DFT results

Calculations on the reaction C6H11* + H2 → C6H12 + H* at a full inhibitor layer of 3-hexyne (bound by hexyne + H* → C6H11*; 2.7 per nm²) on amorphous TiO₂ with 4.1 OH/nm² (surface cell area 1.46 nm², p = 10 Pa) with transition-state theory on optB88-vdW//r2SCAN+rVV10 (remark: r2SCAN+rVV10 missed its lab check on layers' densities and losses; one patch of a glass that a learned potential made; with estimated vibrations) yield a log k (base 10, k in s⁻¹) for the surface reaction from the adsorbed state at 250 °C of -19.8.

Calculations on the reaction Si(nBu)(OH)3 → Si(nBu)(OH)2* + OH* (Si(nBu)(OH)3 = butyltrihydroxysilane) on bare ruthenium(0001) (surface cell area 1.01 nm², p = 10 Pa) with transition-state theory on optB88-vdW//r2SCAN+rVV10 (remark: r2SCAN+rVV10 missed its lab check on sticking probabilities) yield a log k (base 10, k in s⁻¹) for the surface reaction from the adsorbed state at 250 °C of 8.2.

Calculations on the reaction Mo(CO)6 → MoC6O6(NH2)* (in which the surface's Si-N bond parts, with what it took from the surface in brackets) at a full inhibitor layer of butanal (bound by butanal → C4H8O*; 0.9 per nm²) on amorphous Si₃N₄, surface groups: 4.3 NH₂/nm² + 4.3 NH/nm² (surface cell area 1.16 nm², p = 10 Pa) with transition-state theory on HSE06-D3(BJ)//r2SCAN+rVV10 (remark: not checked against measurements; from a constrained structure, not a true saddle; its edge-sharing tetrahedra may be unusually reactive; one patch of a glass that a learned potential made; the slab has a lower form; with estimated vibrations) yield a log k (base 10, k in s⁻¹) for the surface reaction from the adsorbed state at 250 °C of -1.7.

Calculations on the reaction [CH3O]* + Ru(PhEt)(Et-chd) → [CH3O]Ru(PhEt)* + Et-chd (Ru(PhEt)(Et-chd) = (1-ethyl-1,4-cyclohexadiene)(ethylbenzene)ruthenium) at a full inhibitor layer of trimethoxy(propyl)silane (bound by Si(nPr)(OMe)3 → SiC5H13O2* + CH3O*; 1.7 per nm²), less one molecule per cell, on TiN (100), bare (surface cell area 1.78 nm², p = 10 Pa) with transition-state theory on optB88-vdW//r2SCAN+rVV10 (remark: not checked against measurements; a spectator ligand has slipped on or left its metal; from a constrained structure, not a true saddle; with estimated vibrations) yield a log k (base 10, k in s⁻¹) for the surface reaction from the adsorbed state at 250 °C of -12.5.

With transition-state theory on optB88-vdW//r2SCAN+rVV10, we obtain for the reaction Hf(NMe2)4 → Hf(NMe2)3* + NMe2* (Hf(NMe2)4 = tetrakis(dimethylamido)hafnium) at a full inhibitor layer of benzotriazole (bound by benzotriazole → C6H5N3*; 2.0 per nm²) on bare tungsten(110) (surface cell area 1.48 nm², p = 10 Pa) (remark: not checked against measurements; with estimated vibrations) a log k (base 10, k in s⁻¹) for the surface reaction from the adsorbed state at 250 °C of -10.5.

With transition-state theory on optB88-vdW//r2SCAN+rVV10, we obtain for the reaction O-H* + Ru(C6H6)(chd) → O-Ru(chd)(C6H6·H)* (Ru(C6H6)(chd) = (benzene)(1,3-cyclohexadiene)ruthenium) on amorphous HfO₂ with 6.7 OH/nm² (surface cell area 1.19 nm², p = 10 Pa) (remark: r2SCAN+rVV10 missed its lab check on sticking probabilities; a lower path may exist; one patch of a glass that a learned potential made; with estimated vibrations) a log k (base 10, k in s⁻¹) for the surface reaction from the adsorbed state at 250 °C of -5.5.

Calculations on the reaction MoO2Br2 → MoOBr2* + O* on clean C54-TiSi₂(001) (surface cell area 1.57 nm², p = 10 Pa) with transition-state theory on optB88-vdW//r2SCAN+rVV10 (remark: r2SCAN+rVV10 missed its lab check on sticking probabilities; a higher saddle may lie on the way; includes a rearrangement of the surface; other bonds change too; the slab has a lower form; with estimated vibrations) yield a log k (base 10, k in s⁻¹) for the surface reaction from the adsorbed state at 250 °C of 9.9.

With transition-state theory on rev-vdW-DF2//r2SCAN+rVV10, we obtain for the reaction [C5H9O2]* + MoCl5 → Cl* + [C5H9O2]MoCl4 at a full inhibitor layer of pivalic acid (bound by tBuCOOH + OH* → C5H9O2* + H2O; 2.8 per nm²), less one molecule per cell, on amorphous SiO₂ with 4.1 OH/nm² (surface cell area 1.45 nm², p = 10 Pa) (remark: not checked against measurements; a higher saddle may lie on the way; an unconfirmed saddle; one patch of a glass that a learned potential made; the slab has a lower form; with estimated vibrations) a log k (base 10, k in s⁻¹) for the surface reaction from the adsorbed state at 400 °C of -4.5.

Calculations on the reaction O-H* + AlMe2(OiPr) → O-AlMe(OiPr)* + CH4 (AlMe2(OiPr) = isopropoxodimethylaluminium) on Cu2O(100) with 5.6 bridging OH per nm² (a model of copper's native oxide) (1.43 nm² cell, gas at 10 Pa) with transition-state theory on HSE06-D3(BJ)//r2SCAN+rVV10 (remark: r2SCAN+rVV10 missed its lab check on sticking probabilities; includes a rearrangement of the surface; with estimated vibrations) yield a log k (base 10, k in s⁻¹) for the surface reaction from the adsorbed state at 250 °C of 7.8.

With transition-state theory on optB88-vdW//r2SCAN+rVV10, we obtain for the reaction O-[C3H9Si]* + Zr(NMe2)4 → O-Zr(NMe2)3* + [C3H9Si]NMe2 (Zr(NMe2)4 = tetrakis(dimethylamido)zirconium) at a full inhibitor layer of (dimethylamino)trimethylsilane (bound by SiMe3(NMe2) + H* → SiC3H9* + C2H7N; 3.0 per nm²) on hydroxylated monoclinic ZrO2(-111), with 4.5 bridging OH per nm² (1.33 nm² cell, gas at 10 Pa) (remark: not checked against measurements; a higher saddle may lie on the way; from a constrained structure, not a true saddle; with estimated vibrations) a log k (base 10, k in s⁻¹) for the surface reaction from the adsorbed state at 250 °C of -28.9.

Calculations on the reaction [C6H6N]* + Hf(NO3)4 → NO3* + [C6H6N]Hf(NO3)3 at a full inhibitor layer of aniline (bound by aniline → C6H6N* + ½ H2; 5.4 per nm²), less one molecule per cell, on bare Cu(111) (1.48 nm² cell, gas at 10 Pa) with transition-state theory on rev-vdW-DF2//r2SCAN+rVV10 (remark: not checked against measurements; a higher saddle may lie on the way; a surface atom is drawn up, over an unknown barrier; an unconfirmed saddle; with estimated vibrations) yield a log k (base 10, k in s⁻¹) for the surface reaction from the adsorbed state at 250 °C of -13.7.

Calculations on the reaction Si-H* + Ru(EtCp)(dmpd) → Si-Ru(dmpd)* + EtCpH (with further changes of bonds; Ru(EtCp)(dmpd) = (2,4-dimethylpentadienyl)(ethylcyclopentadienyl)ruthenium) on Si(100) (2×1) reconstructed surface with every dimer atom capped by one H (surface cell area 1.18 nm², p = 10 Pa) with transition-state theory on HSE06-D3(BJ)//r2SCAN+rVV10 (remark: r2SCAN+rVV10 missed its lab check on sticking probabilities; a lower path may exist; crowded by its periodic images; the saddle covers only part of the step; with estimated vibrations) yield a log k (base 10, k in s⁻¹) for the surface reaction from the adsorbed state at 250 °C of -3.2.

Calculations on the reaction MoCl5 → MoCl4* + Cl* at a full inhibitor layer of butylphosphonic acid (bound by BuPO3H2 + OH* → PC4H10O3* + H2O; 5.4 per nm²) on amorphous Al₂O₃ with 7.2 OH/nm² (surface cell area 1.11 nm², p = 10 Pa) with transition-state theory on optB88-vdW//r2SCAN+rVV10 (remark: not checked against measurements; from a constrained structure, not a true saddle; one patch of a glass that a learned potential made; the reference layer relaxed to a lower form; the slab has a lower form; with estimated vibrations) yield a log k (base 10, k in s⁻¹) for the surface reaction from the adsorbed state at 400 °C of -63.8.

Calculations on the reaction GaMe3 → GaMe2* + Me* (GaMe3 = trimethylgallium) at a full inhibitor layer of aniline (bound by aniline → C6H6N* + ½ H2; 2.6 per nm²), less one molecule per cell, on bare molybdenum(110) (surface cell area 1.54 nm², p = 10 Pa) with transition-state theory on optB88-vdW//r2SCAN+rVV10 (remark: not checked against measurements; from a constrained structure, not a true saddle; with estimated vibrations) yield a log k (base 10, k in s⁻¹) for the surface reaction from the adsorbed state at 250 °C of 13.0.

Calculations on the reaction O-H* + Ru(tmm)(CO)3 → O-Ru(CO)3(tmm·H)* (Ru(tmm)(CO)3 = tricarbonyl(trimethylenemethane)ruthenium) at a full inhibitor layer of (dimethylamino)trimethylsilane (bound by SiMe3(NMe2) + H* → SiC3H9* + C2H7N; 3.9 per nm²) on amorphous Ta₂O₅ with 4.7 OH/nm² (surface cell area 1.27 nm², p = 10 Pa) with transition-state theory on HSE06-D3(BJ)//r2SCAN+rVV10 (remark: not checked against measurements; a structure isn't fully relaxed; from a constrained structure, not a true saddle; one patch of a glass that a learned potential made; the slab has a lower form; with estimated vibrations) yield a log k (base 10, k in s⁻¹) for the surface reaction from the adsorbed state at 250 °C of -48.4.

With transition-state theory on optB88-vdW//r2SCAN+rVV10, we obtain for the reaction Hf(OiPr)4 → Hf(OiPr)3* + OiPr* (Hf(OiPr)4 = tetraisopropoxohafnium) on a-MoO₃ with 4.1 OH/nm² (Mo native oxide model) (surface cell area 1.46 nm², p = 10 Pa) (remark: r2SCAN+rVV10 missed its lab check on sticking probabilities; from a constrained structure, not a true saddle; includes a rearrangement of the surface; one patch of a glass that a learned potential made; with estimated vibrations) a log k (base 10, k in s⁻¹) for the surface reaction from the adsorbed state at 250 °C of 9.3.